Calculated properties

Within r2SCAN, the (0001) surface of Y3MnCo8 [R-3m] (slab: large) is found to have an adsorption energy of H by r2SCAN of -0.61 eV, an adsorption energy of N by r2SCAN of -1.98 eV and an adsorption energy of H less that of N by r2SCAN of 1.37 eV.
A (001) slab of tungsten digermanide [I4/mmm, tetragonal] (slab: large) was studied in r2SCAN, where its adsorption energy of H by r2SCAN equals -0.25 eV, its adsorption energy of OH by r2SCAN equals -0.412 eV and its adsorption energy of H less that of OH by r2SCAN equals 0.16 eV.